Calculated properties

Calculations on AgAsO3 (R-3) with r²SCAN yield a crystal density of 6.43 g/cm^3, an energy above the convex hull of competing phases of -19 meV atom⁻¹ and a cohesive energy of the solid of 3.84 eV/atom.